{"compound": "Ba11(CN2)2N6", "space_group": "P4_2/mnm, no. 136", "method": "r2SCAN", "electronic band gap at the r2SCAN level without SOC [eV]": 0.62}
{"compound": "Ti2RhZn", "space_group": "P4/mmm", "method": "r2SCAN", "EFG tensor eigenvalue V_zz for Ti [×10²¹ V/m²]": -2.60, "titanium electric field gradient (EFG) asymmetry parameter": 0.36, "absolute value of the nuclear quadrupole coupling constant of titanium [MHz]": 15.5, "highest NQR transition frequency for Ti [MHz]": 3.29, "EFG tensor eigenvalue V_zz for Rh [×10²¹ V/m²]": 5.28, "rhodium electric field gradient (EFG) asymmetry parameter": 0.00}
{"compound": "Ti3C2", "space_group": "C2/m, no. 12", "method": "r2SCAN", "single-crystal elastic constant C44 [GPa]": 113, "single-crystal elastic constant C55 [GPa]": 121, "single-crystal elastic constant C66 [GPa]": 137, "single-crystal elastic constant C15 [GPa]": 10.5, "single-crystal elastic constant C25 [GPa]": -4.5, "single-crystal elastic constant C35 [GPa]": 2.8}
{"compound": "KFeNbSe3", "space_group": "P2_1/m, no. 11", "method": "r2SCAN", "effective mass of electrons along the crystallographic b axis [mₑ]": 0.37, "[101]-direction electron mass [mₑ]": 2.2}
{"compound": "BaRh3BAs", "space_group": "Cmcm", "method": "r2SCAN", "first-neighbor distance r(Rh–B) [Å]": 2.03, "first-neighbor distance r(Rh–As) [Å]": 2.44, "first-neighbor distance r(Ba–Rh) [Å]": 2.99}
{"compound": "NiAu2GeO4", "space_group": "P2/m, no. 10", "method": "r2SCAN+U", "formation energy from the elements [eV atom⁻¹]": -1.1}
{"compound": "CaMgAu4", "space_group": "C2/m, no. 12", "method": "r2SCAN", "ε′(633 nm)": -8.0, "optical dielectric constant (imaginary part, 633 nm)": 19}
{"compound": "Mg3TiPd12", "space_group": "P4/mmm, no. 123", "method": "r2SCAN", "EFG tensor eigenvalue V_zz for Ti [×10²¹ V/m²]": -0.29, "titanium electric field gradient (EFG) asymmetry parameter": 0.00, "absolute value of the nuclear quadrupole coupling constant of titanium [MHz]": 1.72, "highest NQR transition frequency for Ti [MHz]": 0.368}
{"compound": "CaMgNiGe2", "space_group": "I-4m2", "method": "r2SCAN", "Ca 3d projected DOS at the Fermi level (states/eV per Ca atom)": 0.24, "Ni 3d projected DOS at the Fermi level (states/eV per Ni atom)": 0.74, "Ge 4s projected DOS at the Fermi level (states/eV per Ge atom)": 0.023, "Ge 4p projected DOS at the Fermi level (states/eV per Ge atom)": 0.37}
{"compound": "Zr2O", "space_group": "P-3m1, no. 164", "method": "r2SCAN", "mean interband ε″ (800–2500 nm)": 20}
{"compound": "Ca2Sb2O5", "space_group": "Pnma, no. 62", "method": "HSE06", "computed energy band gap [eV]": 2.7}
{"compound": "Ba2CaPt9", "space_group": "R-3m", "method": "r2SCAN", "unscreened Drude plasma frequency ħω_p [eV]": 3.07, "smallest principal value of unscreened ħω_p [eV]": 2.38, "localized surface plasmon resonance quality factor −ε_1/ε_2 at 633 nm": 0.26, "percentage of solar radiation absorbed by an opaque slab [%]": 40, "light transmittance τ_v of a 10 nm layer [%]": 24, "width of the photon-energy range with hyperbolic dispersion [eV]": 0.00}
{"compound": "NiCu4Zn3", "space_group": "C2/m, no. 12", "method": "r2SCAN", "average Ni Bader charge [e]": -0.16, "average Cu Bader charge [e]": -0.07, "average Zn Bader charge [e]": 0.15}
{"compound": "GdCdGa", "space_group": "P-62m", "method": "r2SCAN", "maximum local spin magnetic moment μ_spin within a sphere [Bohr magnetons]": 7.17}
{"compound": "Sb2TeS5", "space_group": "Cmcm, no. 63", "method": "HSE06", "computed direct gap E_g^dir [eV]": 0.82, "computed band gap with SOC [eV]": 0.67, "computed minimum direct band gap with spin-orbit coupling [eV]": 0.81}
{"compound": "Mg4HfIn7", "space_group": "P-3m1", "method": "r2SCAN", "computed energy band gap [eV]": 0.0}